Calculated properties

We ran PBEsol on a neutral Nb vacancy in NbMo7 [R-3m] (32-atom cell) and found that its density of states within about 0.4 eV of the Fermi level is 0.614 states/eV per atom. We ran HISS on Zn substituting for B (next to 3 As and 1 P) in B4NP2As [Cm] (1 in 16) and found that its density of states within about 0.4 eV of the Fermi level is 0.015 states/eV per atom. When In substituting for Si (In_Si) in TiNb2Si2 [P4/mbm] (1 out of 12) is calculated with r²SCAN, the density of states within about 0.4 eV of the Fermi level is 0.325 states/eV per atom. We ran r²SCAN on Sc5NO5 [C2/m] and found that its density of states within about 0.4 eV of the Fermi level is 0.242 states/eV per atom. We ran PBEsol on a neutral Pd vacancy defect (Vac_Pd) (8-fold site) in LaPd4Zn [Cmmm] (36-atom supercell) and found that its density of states within about 0.4 eV of the Fermi level is 0.385 states/eV per atom. We ran AM05 on Mn substituting for vanadium (Mn_V) (site 2 of 7) in V15Co [Cmmm] (x_Mn = 6.67%) and found that its density of states within about 0.4 eV of the Fermi level is 1.330 states/eV per atom. We ran HSE06 on Fe2Co5 [C2/m] and found that its density of states within about 0.4 eV of the Fermi level is 0.365 states/eV per atom, its spin polarisation near the Fermi level is -42.26 % and its largest spin moment on one atom is 3.043 μB. We ran vdW-DF2 on TiRu2FeC [C2/m] and found that its density of states within about 0.4 eV of the Fermi level is 0.483 states/eV per atom. We ran PBEsol on Pd2AuIn [P4/mmm] and found that its density of states within about 0.4 eV of the Fermi level is 0.224 states/eV per atom. When RhBiS2 [R-3m] is calculated with optPBE-vdW, the density of states within about 0.4 eV of the Fermi level is 0.276 states/eV per atom. We ran HISS on Ta2V3Ni [R-3m] and found that its density of states within about 0.4 eV of the Fermi level is 0.785 states/eV per atom. We ran HSE06 on MgLaSn [Fmmm] and found that its density of states within about 0.4 eV of the Fermi level is 0.371 states/eV per atom, its shear modulus (Hill average) is 36.39 GPa, its Young's modulus (Hill average) is 88.96 GPa, its Poisson's ratio (Hill average) is 0.222, its longitudinal speed of sound in a polycrystal is 4.339 km/s and its transverse speed of sound in a polycrystal is 2.593 km/s. When Hf3ZrS5Te3 [P3m1] is calculated with r2SCAN+D3(BJ)-ATM, the density of states within about 0.4 eV of the Fermi level is 0.200 states/eV per atom. When Hf3Cu5 [P4/mmm] is calculated with SOGGA, the density of states within about 0.4 eV of the Fermi level is 0.571 states/eV per atom. When Zr3S4Te2 [P3m1] is calculated with HSE06+D3(BJ), the density of states within about 0.4 eV of the Fermi level is 0.176 states/eV per atom. We ran PBEsol on a neutral Rh interstitial (Rh_i) in Ca2TiRh4As3 [P-4m2] (30-atom supercell) and found that its density of states within about 0.4 eV of the Fermi level is 0.556 states/eV per atom. When a neutral Au vacancy defect (Vac_Au) in Sc5Rh2Au [Fmmm] (32-atom supercell) is calculated with r2SCAN+SOC, the density of states within about 0.4 eV of the Fermi level is 0.877 states/eV per atom. We ran r2SCAN+SOC on In4Ga11GeP4Sb12 [Cm] and found that its density of states within about 0.4 eV of the Fermi level is 0.108 states/eV per atom. When Ga substituting for Sn in a sheet of ZrSnSe4 (25% Ga) is calculated with PBEsol, the density of states within about 0.4 eV of the Fermi level is 0.313 states/eV per atom. We ran r²SCAN on Mn substituting for Co (Mn_Co) in Cr2Rh9Co [P4/mmm] (1 out of 4) and found that its density of states within about 0.4 eV of the Fermi level is 1.062 states/eV per atom, its spin polarisation near the Fermi level is 22.18 %, its net spin moment of the cell is 24.53 μB and its largest spin moment on one atom is 3.808 μB. When a neutral Nb vacancy defect (Vac_Nb) (site 4 of 5) in Ta2Nb9 [C2/m] (33-atom supercell) is calculated with rev-vdW-DF2, the density of states within about 0.4 eV of the Fermi level is 1.349 states/eV per atom. When Fe substituting for Ni (Fe_Ni) (10-fold site) in LaZrNi4Ga2 [P-6m2] (x_Fe = 25%) is calculated with HSE06, the density of states within about 0.4 eV of the Fermi level is 0.418 states/eV per atom, the spin polarisation near the Fermi level is 12.38 %, the net spin moment of the cell is 3.773 μB and the largest spin moment on one atom is 3.307 μB. We ran LDA on a neutral C interstitial in Mg3Y3IrCuZn [P3] (27-atom cell) and found that its density of states within about 0.4 eV of the Fermi level is 0.708 states/eV per atom. When Ti2In5 [P4/mbm] is calculated with r²SCAN, the density of states within about 0.4 eV of the Fermi level is 0.630 states/eV per atom.